compound	symmetry	case	functional	result
Mn2CrSbO6	R3	-	r2SCAN+U	magnetic moment per atom 0.00 Bohr magnetons per atom
Cu6InGe	Pmm2	-	DFT (PBEsol)	density ρ 9.14 g/cc; energy above the lowest-energy combination of other phases 20 meV per atom; total density of states (TDOS) at EF 0.30 per eV per atom
Sc3ZnGa2	P-3m1	(11-20) surface	r2SCAN meta-GGA	work function φ 3.98 eV
Y2ScN3	P-3m1	(10-12) surface, atoms: as cut	r2SCAN meta-GGA	ionization potential (semilocal DFT) 3.61 eV; semilocal electron affinity χ = E_vac − EC 3.16 eV
Ta40Ge24C	Imm2	no spin	r2SCAN meta-GGA	calculated VBM–CBM gap 0.00 eV
KAu31S16	R-3m	-	B3LYP	E_form -0.31 eV/atom
YAgSn	P6_3mc	-	r2SCAN+rVV10	volume per atom 23.4 Å^3/atom
Pd2Te	Pnma	-	r2SCAN meta-GGA	E_form -0.24 eV/atom
In2AlN3	Cmc2_1	-	the study of doping limits (r2SCAN, against HSE06's band edges)	upper limit of the Fermi level under n-type doping, measured down from the CBM -1.79 eV; p-type pinning level E_pin − E_VBM 0.31 eV
Na7Sr8Mn8PdH48	P1	-	HSE06 hybrid DFT	E_form -0.25 eV/atom
Hf2NbGe2	P4/mbm	(201) surface	r2SCAN meta-GGA	work function φ 4.32 eV
Ba6ZrO8	I4/mmm	-	r2SCAN meta-GGA	bulk modulus 85 GPa
Cu2BeSiTe4	I-4	carriers: holes	HSE06 hybrid DFT	HSE06 hole effective mass along the lightest direction 0.34 m_0; largest principal hole effective mass (HSE06) 0.41 m_0; assured hole DOS mass mdh calculated with the HSE06 hybrid functional 0.37 m_0; valence band complexity factor Nv*K* from HSE06 0.9; assured valence-band Fermi surface complexity factor Nv*K* from HSE06 0.9; smallest HSE06 direct gap between the top two valence bands near the band edge 0.03 eV
Sc5Ru4Au	P4/mmm	-	DFT (PBEsol)	rigidity modulus 61 GPa; modulus of elasticity 160 GPa
Mn16O31S	Fmm2	-	r2SCAN+U	volume per atom 9.5 Å^3/atom
AlSnO3	P-31m	-	r2SCAN meta-GGA	density ρ 4.66 g/cc; energy above the lowest-energy combination of other phases 122 meV per atom; E_coh 5.45 eV/atom